r2SCAN gives HfRh3Ge2 in P63/mmc a net magnetization of 0.0 μB per atom.
vdW-DF-cx gives Sb4Te2S in R-3m a net magnetization of 0.0 μB per atom.
r2SCAN predicts that orthorhombic Rh₅Zr₃ in Cmcm has a net magnetization of 0.0 μB per atom.
HSE06 gives monoclinic V₄Mg₂O₉ in C2/c a net magnetization of 0.4 μB per atom.
r2SCAN+rVV10 predicts that PrNi2Bi2 in P4/nmm (remark: 4f moments left out) has a net magnetization of 0.0 μB per atom.
r2SCAN predicts that V4Si2C in Pbam has a net magnetization of 0.0 μB per atom.
r2SCAN+U predicts that triclinic WLuO₄ in P-1 has a net magnetization of 0.0 μB per atom.
optB86b-vdW gives trigonal PdTe₂ (palladium ditelluride) in P-3m1 a net magnetization of 0.0 μB per atom.
r2SCAN+rVV10 predicts that cubic Ga₇InAs₈ in F-43m has a net magnetization of 0.0 μB per atom.
r2SCAN predicts that NdScGe in I4/mmm (remark: 4f moments left out) has a net magnetization of 0.3 μB per atom.
r2SCAN predicts that ZrFeCo in Imma has a net magnetization of 0.9 μB per atom.
r2SCAN+U predicts that chrysoberyl-type beryllium chromite has a net magnetization of 0.0 μB per atom.
r2SCAN gives tetragonal ZnCo₄ in I4/m a net magnetization of 1.4 μB per atom.
r2SCAN predicts that tetragonal Ti₃Si in P4₂/n has a net magnetization of 0.0 μB per atom.
HSE06+D3 gives orthorhombic TiLu₂O₅ in Cmcm a net magnetization of 0.0 μB per atom.
r2SCAN gives chalcopyrite zinc germanium diarsenide a net magnetization of 0.0 μB per atom.
r2SCAN+rVV10 gives orthorhombic SnPtTe in Pca2₁ a net magnetization of 0.0 μB per atom.
r2SCAN+rVV10 predicts that In4As3P in P-43m has a net magnetization of 0.0 μB per atom.
r2SCAN gives Mn2Pd4GaSb in R-3m a net magnetization of 1.1 μB per atom.
HSE06 gives orthorhombic InI₂ (indium(II) iodide) in Pnna a net magnetization of 0.0 μB per atom.
r2SCAN+rVV10 gives tetragonal Cd₂HgMgS₄ in I-42m a net magnetization of 0.0 μB per atom.
r2SCAN predicts that orthorhombic HfAl₂O₅ in Cmcm has a net magnetization of 0.0 μB per atom.
HSEsol gives fergusonite LaNbO4 in C2/c a net magnetization of 0.0 μB per atom.
r2SCAN gives monoclinic ZrHf₂N₄ in C2/m a net magnetization of 0.0 μB per atom.
r2SCAN predicts that hexagonal Hf₅Si₃N in P6₃/mcm has a net magnetization of 0.0 μB per atom.
HSE06 gives monoclinic AgGaS₂O₈ in C2/m a net magnetization of 0.0 μB per atom.
r2SCAN gives cubic Mn₂₃Th₆ in Fm-3m a net magnetization of 1.0 μB per atom.
r2SCAN+rVV10 gives Rb3BiO3 in P213 a net magnetization of 0.0 μB per atom.
r2SCAN+rVV10 gives trigonal Cu₂YKP₂ in P-3m1 a net magnetization of 0.0 μB per atom.
r2SCAN predicts that monoclinic Nb₄TiBa₃O₁₅ in Pc has a net magnetization of 0.0 μB per atom.
r2SCAN predicts that orthorhombic PbHf₃O in Cmcm has a net magnetization of 0.0 μB per atom.
r2SCAN+rVV10 predicts that tetragonal AlInMnS₄ in I-4 has a net magnetization of 0.0 μB per atom.